monoclinic hafnium(IV) oxide, H-Ca pair (H(i)–Ca(Hf)), net spin 1 μB at charge -2 and 0 μB at charge -3, in a metastable form at charge -2
functional: r2SCAN
remark: one charge is never the lowest (negative U); the pair isn't bound at some charges; the host also self-traps holes; such energies were too low in their lab check
vertical emission energy for radiative hole capture at charge state -3: 0.80 eV
vertical absorption energy for exciting a valence band electron to the defect at charge -2: 4.42 eV